First-principles data

DFT (r2SCAN) run on LaScSe2 in R-3m, no. 166, on the lattice of YScSe2 finished: phonon resistivity ρph perpendicular to c at T = 300 K = 22.60 μΩ-cm, phonon-limited electrical resistivity ρc at 300 K = 20.19 μΩ-cm, electron-phonon coupling constant λ = 0.452, electron mean free path λ (300 K) = 5.646 nm
DFT-PBEsol run on AlB2 in P6/mmm finished: phonon resistivity ρph perpendicular to c at T = 300 K = 3.797 μΩ-cm, phonon-limited electrical resistivity ρc at 300 K = 3.271 μΩ-cm, electron-phonon coupling constant λ = 0.424, electron mean free path λ (300 K) = 29.10 nm
DFT-PBEsol run on HfZrMoN3 in P-6m2, no. 187 (remark: doubtful) finished: phonon resistivity ρph perpendicular to c at T = 300 K = 135.1 μΩ-cm, phonon-limited electrical resistivity ρc at 300 K = 171.2 μΩ-cm, electron-phonon coupling constant λ = 1.452, electron mean free path λ (300 K) = 1.303 nm
DFT-PBEsol run on Rh5Pt in P4/mmm, no. 123 finished: phonon resistivity ρph perpendicular to c at T = 300 K = 5.665 μΩ-cm, phonon-limited electrical resistivity ρc at 300 K = 6.505 μΩ-cm, electron-phonon coupling constant λ = 0.387, electron mean free path λ (300 K) = 6.797 nm